DFT results

Ga₁₈InLa₅Ca₆O₆S₃₆ (P1) was studied in DFT-HSE06, where its density equals 3.74 g/cm³.

Within DFT-r2SCAN, Zr6Pt7Ga16 (Fm-3m) is found to have a density of 10.46 g/cm³, an energy above competing phases of 63 meV/atom, a cohesive energy of 4.83 eV/atom and a states at Fermi level of 0.34 per eV per atom.

Within r2SCAN+rVV10, Hg₂H₃F₃O₂ (P2₁) is found to have a density of 7.08 g/cm³, an energy above competing phases of 30 meV/atom and a cohesive energy of 2.94 eV/atom.

Within DFT-r2SCAN, Mg₃TeO₆ (R3̄) is found to have a density of 4.47 g/cm³, an energy above competing phases of -49 meV/atom and a cohesive energy of 4.78 eV/atom. Measurements on it find a density of 4.45 g/cm³ (single crystal, X-ray density, X-ray diffraction).

Within DFT-r2SCAN, WSi₂N₄ (P6₃/mmc) is found to have a density of 6.72 g/cm³ and a cohesive energy of 6.31 eV/atom.

Sr₇Na₂O₈ (P3̄m1) was studied in r2SCAN+rVV10, where its density equals 4.70 g/cm³, its energy above competing phases equals 8 meV/atom and its cohesive energy equals 5.02 eV/atom.

SnCdSr (P6̄2m) was studied in DFT-r2SCAN, where its density equals 6.04 g/cm³, its energy above competing phases equals 34 meV/atom, its cohesive energy equals 2.62 eV/atom and its states at Fermi level equals 0.13 per eV per atom.

Within r2SCAN+rVV10, Y6ZrN6F2 (R-3m) is found to have a density of 5.94 g/cm³, an energy above competing phases of 26 meV/atom, a cohesive energy of 6.60 eV/atom and a states at Fermi level of 0.18 per eV per atom.

stumpflite (PtSb) was studied in DFT-r2SCAN, where its density equals 12.59 g/cm³, its energy above competing phases equals 12 meV/atom, its cohesive energy equals 4.54 eV/atom and its states at Fermi level equals 0.45 per eV per atom.

MoTaSn₂Zr₁₂O₃₂ (Fmm2) was studied in DFT-r2SCAN, where its density equals 6.39 g/cm³, its energy above competing phases equals 72 meV/atom and its cohesive energy equals 7.03 eV/atom.

TiMgN₂ (R3̄m) was studied in r2SCAN+rVV10, where its density equals 4.28 g/cm³, its energy above competing phases equals -126 meV/atom and its cohesive energy equals 5.71 eV/atom.

Within DFT-r2SCAN, VScGe (P6̄2m) (spin polarisation off) is found to have a density of 5.40 g/cm³, a cohesive energy of 4.76 eV/atom and a states at Fermi level of 0.139 per eV per atom.